{"compound": "MoS₂ (molybdenum disulfide)", "system": "S primary knock-on atom (PKA), 2H polytype, 3-fold Mo-coordinated, 150-atom supercell at 0 K, r2SCAN+rVV10 lattice constants, recoil ~3° off a bond axis, pointing towards that neighbour, 3° from the nearest bond direction, 47° from the c axis, impact parameter 0.1 Å to the Mo atom 2.4 Å ahead", "method": "r2SCAN molecular dynamics", "greatest kinetic energy of any other atom (after a recoil of 6.91 eV) [eV]": 3.1, "greatest kinetic energy of any other atom (after a recoil of 11.9 eV) [eV]": 5.9, "greatest kinetic energy of any other atom (after a recoil of 17.2 eV) [eV]": 9.1, "greatest kinetic energy of any other atom (after a recoil of 20.6 eV) [eV]": 11.3, "greatest kinetic energy of any other atom (after a recoil of 22.6 eV) [eV]": 12.6, "greatest kinetic energy of any other atom (after a recoil of 24.8 eV) [eV]": 14.0}